DFT results

r2SCAN+rVV10 gives ZnAlAsTe(01-18) surface (space group #160) a specific surface energy of 0.66 J m⁻².
DFT (r2SCAN) gives HfNb2C2 (space group #166) a density of 9.59 g cm⁻³, an energy relative to the most stable decomposition products of 8 meV/atom and a density of states at the Fermi energy of 0.22 per eV per atom.
r2SCAN+rVV10 gives Ra2PrInTe5 (space group Cmc21) an enthalpy of formation of -1.53 eV atom⁻¹.
strained cells' levels (r2SCAN, without spin-orbit coupling) gives Ag2GaAlSe4 (space group #82) an electron deformation potential of 5.2 eV.
r2SCANh predicts that BaNb2O6 (space group #51) has an enthalpy of formation of -3.10 eV atom⁻¹.
r2SCAN+DMFT at 600 K with no U on the anions, paramagnetic, at long wavelengths predicts that CaLaCrTiO6 (space group #7) has a static electronic refractive index (DFT+DMFT) of 2.257.
DFT (r2SCAN) predicts that Hf2ZnSb3 (space group P-4m2) has a r2SCAN plasma frequency of 3.98 eV, a line resistivity at 8 nm linewidth and 300 K (square cross-section, r2SCAN) of 50.1 μΩ cm, an electrical resistivity due to phonon scattering at 77 K, calculated with Ziman's formula and the r2SCAN functional of 7.75 μΩ cm, an electron transport lifetime τtr at 300 K (Drude model, r2SCAN) of 7.7 fs, a temperature coefficient of the phonon-limited resistivity at 300 K of 0.348 % per K and a maximum-to-minimum directional resistivity ratio from the r²SCAN functional of 2.93.
r2SCAN+rVV10 predicts that K2TeSe3 (space group #14) has a magnetization M of 0.00 μB/atom.
Ziman's formula (on r2SCAN's electron-phonon coupling, with PBEsol's spin-orbit correction) predicts that Hf2AlSi (space group #38) has a temperature coefficient of the phonon-limited resistivity at 300 K of 0.373 % per K.
DFT (r2SCAN) predicts that Ge3Se4 (space group #12) has a magnetization M of 0.00 μB/atom.
hybrid DFT (HSE06) predicts that K2Ti12O25 (space group #1) has a magnetization M of 0.00 μB/atom.
r2SCAN+rVV10 predicts that Sc3BO6(021) surface (space group #62) has a specific surface energy of 1.58 J m⁻².